formula; symmetry; system; measured; method; remark; result
(100) B2 ScZn surface; Pm-3m; -; -; DFT (PBE); -; surface energy 1.45 J/m2
(150) LaCoSi2 surface; Cmcm; -; -; r2SCAN meta-GGA; -; surface energy 1.25 J/m2
NaNiGe; P4/nmm; -; -; r²SCAN+rVV10; -; "density 4.73 g/cm³; energy above competing phases 17 meV/atom; cohesive energy 3.58 eV/atom; states at Fermi level 0.35 per eV per atom"
zavaritskite (BiOF); -; -; density = 9 g/cm³ (zavaritskite, synthetic); r²SCAN+D4; -; "density 9.40 g/cm³; energy above competing phases -28 meV/atom"
(001) YBi2ReO8 surface; P-1; -; -; r2SCAN meta-GGA; -; "semilocal ionisation energy 7.93 eV; semilocal electron affinity 5.37 eV"
(001) ScZrSb surface; I4/mmm; -; -; r2SCAN meta-GGA; -; "barrier to splitting gaseous H2 in r2SCAN 0.66 eV; barrier to splitting adsorbed H2 in r2SCAN 0.84 eV; transition-state energy for splitting H2 in r2SCAN 0.66 eV; adsorption energy of whole H2 in r2SCAN -0.17 eV; energy of H2's fragments side by side in r2SCAN 0.24 eV"
CaPoO3; Pnma; -; -; HSE06 hybrid DFT; -; calculated least direct gap 1.77 eV
Nb3Os2CuSn3; Imm2; -; -; HSE06 hybrid DFT; -; calculated band gap 0.64 eV
TlAlSe2; I4/mcm; -; -; HSE06 hybrid DFT; -; formation energy -0.85 eV/atom
Na-doped SnSe (10^20.3 cm⁻³) grown at 700 °C with an anion share of 1; -; -; -; VASP (PBEsol); in holes, at the solubility limit; log10 of the doping limit per cm³ 20.87
Ba2ZnTeO6; Fm-3m; -; -; r²SCAN+rVV10; -; magnetic moment 0.00 μB/atom
(010) Ac2Ir5B4 surface; Fmmm; alternative termination; -; DFT (PBE); -; surface energy 1.52 J/m2
Hf2Te; C2/m; -; -; r²SCAN+rVV10; -; formation energy -0.58 eV/atom
Cs2BaKrO2; R-3m; -; -; rev-vdW-DF2; -; volume 30.7 Å³/atom
Cs3IrF6; C2/m; -; -; r2SCAN meta-GGA; -; "density 5.43 g/cm³; energy above competing phases 8 meV/atom; cohesive energy 3.94 eV/atom"
BiAuW2O8; C2/c; -; -; r2SCAN meta-GGA; -; volume 14.1 Å³/atom